The point defect Au_Ga in rhombohedral ZnInGaO4 (No. 160) (modeled as ordered, uncharged defects at 1E20/cm³) was studied in HSE06 (partly with r2SCAN force constants) + T-matrix and Boltzmann transport (remark: the same calculation in r2SCAN missed its lab check; the real, disordered material conducts heat much less well), where its average inverse relaxation time for phonon-defect scattering at 1.5 THz equals 47 ns⁻¹. Within r2SCAN + T-matrix and Boltzmann transport, Ce on Ga's site in β-Ga2O3 (C2/m) (octahedral Ga site, charge +1, no free-carrier scattering, 1e20 defects/cm³) (remark: this method missed its lab check on dopants that give free carriers; the defect's scattering is probably a little low; the longest shear waves are probably too slow) is found to have an average inverse relaxation time for phonon-defect scattering at 1 THz of 1.2 ns⁻¹. Ca on C's site in 4H-SiC (P63mc) (4H polytype, hexagonal (h) C site, charge +3, 1 unpaired electron, Ca relaxed off the site, no free-carrier scattering, 1e20 defects/cm³) was studied in PBEsol (partly with r2SCAN force constants) + T-matrix and Boltzmann transport (remark: the same calculation in r2SCAN missed its lab check on dopants that give free carriers; the defect's scattering is probably a little low; leaves out scattering by the defect's spin or reorientation; rough, as its electronic state depends on the k-points), where its average inverse relaxation time for phonon-defect scattering at 2 THz equals 1.9 ns⁻¹, its average inverse relaxation time for phonon-defect scattering at 3 THz equals 260 ns⁻¹, its average inverse relaxation time for phonon-defect scattering at 4 THz equals 48 ns⁻¹, its average inverse relaxation time for phonon-defect scattering at 6 THz equals 170 ns⁻¹, its average inverse relaxation time for phonon-defect scattering at 8 THz equals 200 ns⁻¹ and its average inverse relaxation time for phonon-defect scattering at 12 THz equals 180 ns⁻¹. Within r2SCAN + T-matrix and Boltzmann transport, the point defect Ag_Zn in zincite (ZnO) (1×10²⁰ cm⁻³ of defects in the -1 charge state, neglecting phonon-carrier scattering) (remark: this method missed its lab check on dopants that give free carriers; the defect's scattering is probably a little low; the longest shear waves are probably too slow; rough, as an atom is too loosely held to be harmonic) is found to have an average inverse relaxation time for phonon-defect scattering at 0.5 THz of 0.18 ns⁻¹ and an average inverse relaxation time for phonon-defect scattering at 1 THz of 13 ns⁻¹. Be on C's site in C (Fd-3m) (charge +1, 3 unpaired electrons, no free-carrier scattering, 1e20 defects/cm³) was studied in r2SCAN + T-matrix and Boltzmann transport (remark: this method missed its lab check on dopants that give free carriers; leaves out scattering by the defect's spin or reorientation), where its average inverse relaxation time for phonon-defect scattering at 4 THz equals 0.26 ns⁻¹, its average inverse relaxation time for phonon-defect scattering at 6 THz equals 1.4 ns⁻¹, its average inverse relaxation time for phonon-defect scattering at 8 THz equals 4.5 ns⁻¹, its average inverse relaxation time for phonon-defect scattering at 12 THz equals 30 ns⁻¹, its average inverse relaxation time for phonon-defect scattering at 16 THz equals 170 ns⁻¹ and its average inverse relaxation time for phonon-defect scattering at 24 THz equals 100 ns⁻¹.